- Au(111) on LiYF4(112) (scheelite structure): r2SCAN+rVV10 equilibrium interface separation d_eq 2.52 Å
- Al(111) on IrSi(011) (MnP structure): r2SCAN+rVV10 equilibrium interface separation d_eq 1.83 Å
- Si-ended La2SiO5(010) (X1 oxyorthosilicate type) covered by Ni(001): r2SCAN+rVV10 equilibrium interface separation d_eq 1.57 Å
- SnO2(101) (rutile type) covered by NiAl(110): r2SCAN+rVV10 (remark: the interface didn't stay intact) equilibrium interface separation d_eq 1.01 Å
- Si2N2O(110) (sinoite type) covered by Cr(110): r2SCAN+rVV10 equilibrium interface separation d_eq 1.82 Å
- Li3PO4(110) (lithiophosphate type) covered by Sn(100): r2SCAN+rVV10 equilibrium interface separation d_eq 2.85 Å
- TiO2(110) (rutile structure) covered by La(111): r2SCAN+rVV10 equilibrium interface separation d_eq 1.25 Å
- MgF2(101) (rutile type) covered by AgMg(110): r2SCAN+rVV10 equilibrium interface separation d_eq 2.07 Å